{"compound": "saddle-point configuration for an inward N hop at the Ti(0001) surface", "system": "between the most favorable site in the first 2.15 Å below the surface and the most favorable one 2.15–4.3 Å down, 1.9 N atoms/nm²", "method": "rev-vdW-DF2", "remark": "magnetic, but relaxed without spin", "height h of N above the top atoms of the bare surface [Å]": -1.68, "distance from the nitrogen atom to its nearest titanium neighbor [Å]": 1.96, "partial charge on N from Bader analysis [e]": -1.69}